compound & system & theory & remark & result \\
\hline
amorphous mixed oxide of indium, gallium and zinc in the atomic proportions 3:1:1 & O atom (bonded to 4 In at 2.15 to 2.55 Å), defect-free, quenched sample 1 & LAK on r2SCAN geometries & such values missed their lab check; a learned potential made the glass & NQCC C_Q for ¹⁷O 2.25 MHz \\
non-crystalline In-Zn oxide of metal composition In:Zn = 1:3 & O atom (bonded to 1 In and 2 Zn; 3.25 Å from the defect) at an O vacancy holding one H (charge +1; as H on metal; the missing O was bonded to 2 In and 2 Zn; nearest metals Zn at 1.8 Å, In at 2.2 Å, In at 2.4 Å, Zn at 2.6 Å and Zn at 3.0 Å) & LAK on r2SCAN geometries & such values missed their lab check; a learned potential made the glass & NQCC C_Q for ¹⁷O 3.21 MHz \\
amorphous In-Ga oxide (In:Ga = 1:1) & O atom (bonded to 1 In and 2 Ga; 3.78 Å from the defect) at interstitial H (charge +1; as a hydroxyl; nearest metals Ga at 2.4 Å, In at 2.6 Å, Ga at 2.9 Å, In at 3.0 Å and In at 3.2 Å) & HSE06 on r2SCAN geometries & such values missed their lab check; a learned potential made the glass & NQCC C_Q for ¹⁷O 5.38 MHz \\
amorphous mixed oxide of indium, gallium and zinc in the atomic proportions 3:1:2 & O atom (bonded to 2 In and 1 Ga; 3.83 Å from the defect) at an O vacancy holding two H (charge 0; as two H on metals; the missing O was bonded to 1 In, 1 Ga and 2 Zn; nearest metals Zn at 1.9 Å, Ga at 1.9 Å, Zn at 2.2 Å, In at 2.8 Å and Ga at 3.4 Å) & HSE06 on r2SCAN geometries & such values missed their lab check; a learned potential made the glass & NQCC C_Q for ¹⁷O 6.02 MHz \\
amorphous mixed oxide of indium, gallium and zinc in the atomic proportions 3:2:1 & O atom (of a hydroxyl; neighbours Ga at 1.91 Å (which has 5 O), In at 2.24 Å (6 O); H at 0.967 Å; 0.97 Å from the defect) at an O vacancy holding two H (charge +2; as one H on metal and a hydroxyl; the missing O was bonded to 2 In and 1 Zn; nearest metals In at 1.9 Å, Zn at 2.3 Å, In at 2.6 Å, Ga at 2.9 Å and Ga at 3.3 Å) & LAK on r2SCAN geometries & such values missed their lab check; a learned potential made the glass & NQCC C_Q for ¹⁷O -7.79 MHz; η_Q 0.71 \\
amorphous In-Ga-Zn oxide (In:Ga:Zn = 10:1:1) & O atom (bonded to 4 In at 2.11 to 2.30 Å), defect-free, quenched sample 4 & HSE06 on r2SCAN geometries & such values missed their lab check; a learned potential made the glass & NQCC C_Q for ¹⁷O -2.41 MHz \\
amorphous mixed oxide of indium, gallium and zinc in the atomic proportions 4:1:1 & O atom (bonded to 3 In and 1 Zn at 2.00 to 2.22 Å), defect-free, quenched sample 3 & HSE06 on r2SCAN geometries & such values missed their lab check; a learned potential made the glass & NQCC C_Q for ¹⁷O -1.80 MHz \\
amorphous In-Zn oxide (In:Zn = 1:1) & O atom (bonded to 1 In and 2 Zn; to 1 In and 3 Zn without the defect; 2.70 Å from the defect) at interstitial H (charge +1; as a hydroxyl; nearest metals Zn at 2.5 Å, Zn at 2.6 Å, Zn at 2.6 Å, Zn at 2.7 Å and Zn at 2.7 Å) & LAK on r2SCAN geometries & such values missed their lab check; a learned potential made the glass; the structure isn't a minimum in HSE06; includes a lasting rearrangement of the glass & NQCC C_Q for ¹⁷O 2.81 MHz \\
low-density a-InGaZnO4 (ρ = 5.53 g/cm³) & O atom (bonded to 1 In, 1 Ga and 2 Zn; 2.72 Å from the defect) at an O vacancy (charge +2; the missing O was bonded to 1 Ga and 3 Zn; nearest metals Ga at 2.3 Å, Zn at 2.6 Å, Zn at 3.1 Å, Zn at 3.5 Å and Ga at 3.6 Å) & HSE06 on r2SCAN geometries & such values missed their lab check; a learned potential made the glass; the sign means little, as η is near 1 & NQCC C_Q for ¹⁷O -3.90 MHz \\
amorphous mixed oxide of indium, gallium and zinc in the atomic proportions 1:1:2 & O atom (bonded to 1 In and 3 Zn; 2.55 Å from the defect) at an O vacancy holding two H (charge 0; as two H on metals; the missing O was bonded to 2 In and 2 Zn; nearest metals Zn at 2.1 Å, Zn at 2.2 Å, In at 2.2 Å, In at 2.5 Å and Zn at 3.5 Å) & LAK on r2SCAN geometries & such values missed their lab check; a learned potential made the glass & NQCC C_Q for ¹⁷O 0.73 MHz \\
amorphous mixed oxide of indium, gallium and zinc in the atomic proportions 4:2:3 & O atom (bonded to 2 In and 2 Zn; 2.94 Å from the defect) at interstitial H (charge -1; as a hydroxyl; nearest metals In at 2.4 Å, In at 2.5 Å, Ga at 2.9 Å, Ga at 2.9 Å and In at 3.1 Å) & r²SCAN & such values missed their lab check; a learned potential made the glass; it may ionize in a larger cell; metals trap two of the electrons, and in HSE06 such forms are almost never as stable as charge +1; includes a lasting rearrangement of the glass; the sign means little, as η is near 1 & NQCC C_Q for ¹⁷O 1.71 MHz; η_Q 0.90 \\
amorphous mixed oxide of indium, gallium and zinc in the atomic proportions 2:1:2 & O atom (bonded to 1 In, 1 Ga and 2 Zn at 1.90 to 2.11 Å), defect-free, quenched sample 1 & r²SCAN & such values missed their lab check; a learned potential made the glass & NQCC C_Q for ¹⁷O 1.41 MHz; η_Q 0.53 \\